First-principles data

Task: estimate the r²SCAN+rVV10 result for RhSbSe [P2_13, no. 198].
Answer: ρ 8.46 g/cm³, energy relative to competing phases -133 meV atom⁻¹ and E_coh per atom 4.42 eV/atom
In the lab, it shows a density of 8.56 g/cm³ (pyrite type, 298 K, ordered, X-ray density).